Simulation summary

DFT (r2SCAN) predicts that Al substituting for B (site 1 of 3) in YB4 [P4/mbm] (1 in 32) has a density of states within about 0.4 eV of the Fermi level of 0.122 states/eV per atom.